RPBE//rev-vdW-DF2 gives the surface reaction NH3(ads) → NH2(ads) + H(ads) on Cp-covered Mo(110) (1.7 Cp nm⁻²) (in-plane cell area 1.75 nm²) an activation barrier from the adsorbed reactant of 0.94 eV and a reverse activation barrier from the separately adsorbed products of 1.62 eV.
optB88-vdW//rev-vdW-DF2 gives the decomposition of surface-bound BCl3 to surface-bound BCl2 and chlorine adatom on Ru(0001) (remark: the same calculation in rev-vdW-DF2 missed its lab check) an activation barrier from the adsorbed reactant of 0.03 eV and an energy of the transition state relative to the gas-phase reactant of -1.52 eV.